formula; symmetry; method; atomic volume [Å3/atom]
CaMgAsBr; P4/nmm; GGA-PBEsol; 24.2
Pd6SnPb; Fm-3m; PET-OMAD-S (machine-learned potential); 16.1